Calculated properties

Ba₄Pt₄ZnCd₃ (space group No. 44)
functional: PET-MAD-S 1.6 (machine-learned potential)
bulk elastic modulus: 52 GPa

La2B2O4SeS (space group Cm)
functional: PBEsol
E_f: -2.56 eV per atom